Simulation summary

1. MnAg2Si (space group Fm-3m): DFT-PBEsol total magnetic moment per atom 1.0 μB/atom
2. ReMo2WS8, ultrathin sheet: DFT-PBE length of lattice vector a 3.180 Å, b-axis lattice constant 11.15 Å, average nearest-neighbour interatomic distance 2.398 Å, vertical distance between the top and bottom atoms 3.160 Å
3. HgBeS2 (space group R3m): DFT-PBE enthalpy of formation -0.4 eV per atom
4. FeSbO4 (space group F222): DFT-PBE cell volume per atom 13 Å³/atom
5. Ru3ThSi2 (space group P6/mmm): DFT-PBEsol length of lattice vector a 5.571 Å, c-axis length 3.592 Å, density 10.17 g/cm^3, average nearest-neighbour interatomic distance 2.545 Å
6. CoLi2GeO4 (space group P2/m), +2% uniaxial deformation along [010], cell otherwise fixed: DFT-PBEsol spin polarization near the Fermi level -99.83 %, max. atomic spin moment m_s 2.479 μB, strain-induced change in total energy 3.312 meV/atom, axial stress under uniaxial loading (tensile positive) 6.037 GPa
7. B2 ScMg (space group Pm-3m): DFT (LDA) D(E) averaged from about 0.4 eV below to about 0.4 eV above E_F 1.125 states/eV per atom
8. 3C-SiC (space group F-43m): DFT-r2SCAN (remark: doubtful: the result may have an error that comes from the set-up or the analysis) average electron effective mass 0.29 mₑ; vs experiment: electron mass = 0.31 m_e (zincblende)
9. Li2CuSn (space group F-43m), on the lattice of Li2AuSn: DFT-PBEsol (remark: without LO-TO splitting) highest-frequency Γ mode without LO–TO splitting 342 1/cm
10. BiAl2As (space group P-4m2): DFT (LDA) cell volume per atom 27 Å³/atom
11. LiMn2InTe4 (space group I-42m): rSCAN max. atomic spin moment m_s 4.303 μB
12. SrFCl (space group P6_3/mmc): revPBE enthalpy of formation -3.3 eV per atom
13. HfO2 (space group Pca21), +2.4% uniaxial strain along [100]: DFT-PBEsol length of lattice vector a 5.353 Å, b-axis lattice constant 4.981 Å, c-axis length 5.020 Å, density 10.44 g/cm^3, average nearest-neighbour interatomic distance 2.057 Å, shortest O–neighbor distance in the first coordination shell 2.028 Å; vs experiment: unstrained HfO2 (phase not stated): density = 10.108 g/cm³ (X-ray diffraction)
14. CrScGe2 (space group Cmcm): PET-OMat-S (machine-learned potential) lowest zone-center optical phonon frequency (negative if imaginary) -46.97 1/cm
15. Ni5PtFe2 (space group Pmmm): DFT-PBEsol cell volume per atom 11 Å³/atom
16. CrMoS4 (space group P-6m2), biaxially strained by +1.2% in the (0001) plane: DFT (LDA) strain-induced change in total energy 4.156 meV/atom, mean in-plane stress (negative in compression) 3.409 GPa
17. FeZrRbAs2 (space group I-4m2), AFM, alternating (001) planes: DFT-PBEsol cell volume per atom 25 Å³/atom
18. ZrHfCl8 (space group P2), under 4 GPa pressure: DFT-HSE06 computed VBM–CBM gap 4.4 eV
19. Si2C3 (space group I-4m2): LAK cell volume per atom 9 Å³/atom
20. V4Fe2K2O13 (space group C2/m): PBE+U enthalpy of formation -2.2 eV per atom
21. VNaO2 (space group R-3m): rSCAN (remark: not the ground state) total magnetic moment per atom 0.5 μB/atom
22. W2TaN3 (space group Amm2), biaxially strained by +1.5% in the (100) plane: MACE-MPA-0 (machine-learned potential) strain-induced change in total energy 10.60 meV/atom, mean in-plane stress (negative in compression) 10.40 GPa
23. CuAgCl2 (space group R3m), under 1.5 GPa pressure: DFT-PBE (remark: without LO-TO splitting) highest-frequency Γ mode without LO–TO splitting 257 1/cm
24. Ru2Si (space group P63/mmc): DFT-PBE D(E) averaged from about 0.2 eV below to about 0.2 eV above E_F 1.280 states/eV per atom, spin polarization near the Fermi level -17.10 %, max. atomic spin moment m_s 0.465 μB